Calculations on the reaction Pt(CH3)3(Cp)* → Pt(CH3)3* + (Cp)* on Pt(111) with optB88-vdW//rev-vdW-DF2 (remark: the same calculation in rev-vdW-DF2 missed its lab check; only an estimate, as no saddle converged) yield a transition-state energy relative to the adsorbed reactant of 0.60 eV and an ETS relative to the gas-phase reactant of -0.68 eV.
Calculations on the band of the rock of CH3 bonded to Si (mixed with the antisymmetric Si-C stretch of CH3 bonded to Si; the 2nd highest in wavenumber of 3 such; 2 modes per cell) at the reacting site before the step O-SiMe3* + MoO2Cl2 → O-MoO2Cl* + SiMe3Cl (earlier: SiMe3(NMe2) binds at O-H and loses NMe2 as HNMe2) on (101) surface of α-cristobalite SiO2 with 4.9 Q³ silanols/nm² (simulation cell of 1.6 nm²) with DFT (PBEsol) (remark: such values missed their lab check in r2SCAN+rVV10) yield an intensity-weighted average harmonic wavenumber of 740 cm-1.
With r2SCAN meta-GGA, we obtain for decohesion at a (100) layer of lanthanum atoms substituting for molybdenum in cubic Mo (Im-3m, cubic) (La coverage 2.52 atoms nm⁻² or 1 per 4 primitive 1×1 cells, no net cell charge, cleavage through a 1.58 Å interlayer gap) (remark: not checked against measurements; r2SCAN probably overstates the clean faces' magnetism) a change in unrelaxed cleavage energy per La atom with respect to the pristine crystal of -3.69 eV, a theoretical cohesive strength for rigid-block separation of 32.7 GPa and a relative change in cohesive strength (peak traction) vs. the pure crystal of -23.7 %.
With PBEsol on r²SCAN+rVV10 geometries, we obtain for an orthorhombic (Pca2_1) Hf0.5Zr0.5O2(001) ferroelectric capacitor with Rh(111) electrodes at zero bias (monodomain ordered-alloy ferroelectric 8 cation layers thick, fcc Rh constrained to its in-plane lattice, abrupt interfaces, polarization with respect to Fm-3m fluorite) (remark: the same calculation in HSE06 missed its lab check; the electrode is strained by up to 5.4%) a hole Schottky barrier height with polarization pointing toward the interface of 1.57 eV.